Computed values

Within transition-state theory on rev-vdW-DF2//r2SCAN+rVV10 (no better than guessing on published processes), the initial uptake of RuO4 with no inhibitor on bare Ru(0001) versus hydroxylated wurtzite ZnO(0001), with 5.6 bridging OH per nm² (precursor at 10 Pa) (remark: this method missed its lab check on sticking probabilities; first steps on ideal surfaces, not a film's selectivity; the limits are for a further step that takes 1 s or no time; this approach missed its lab check on selectivity; uptake on Ru(0001) may be too high; uptake on ZnO is rough) is found to have a lower limit of log10 of the uptake rate on Ru(0001) over that on ZnO (150 °C) of 0.0, a lower limit of log10 of the uptake rate on Ru(0001) over that on ZnO (250 °C) of 0.1, a lower limit of log10 of the uptake rate on Ru(0001) over that on ZnO (350 °C) of 0.4, a upper limit of log10 of the uptake rate on Ru(0001) over that on ZnO (150 °C) of 8.2, a upper limit of log10 of the uptake rate on Ru(0001) over that on ZnO (250 °C) of 9.8 and a upper limit of log10 of the uptake rate on Ru(0001) over that on ZnO (350 °C) of 10.9.